When H_i near the o-Hf0.5Zr0.5O2(100)/a-SiO2 interface (4.1 Å into the orthorhombic Hf0.5Zr0.5O2 from interface 1, bonded to 1 O at charge +1, bonded to 1 Hf + 1 Zr at charge -1) is calculated with HSE06 (remark: one site in one model; a metastable level; the H stays a proton, with its electrons on the stack's own atoms; this method missed its lab check), the trap level Et(+1/0) referenced to EV of orthorhombic Hf0.5Zr0.5O2 is 5.18 eV, the transition level below conduction band of orthorhombic Hf0.5Zr0.5O2 (+1/0) is 0.39 eV, the Et − Ev (+1/0), a-SiO2 is 5.80 eV, the energy from the +1/0 transition level up to the amorphous SiO2 CBM is 1.67 eV, the trap level Et(0/-1) referenced to EV of orthorhombic Hf0.5Zr0.5O2 is 2.64 eV and the transition level below conduction band of orthorhombic Hf0.5Zr0.5O2 (0/-1) is 2.93 eV.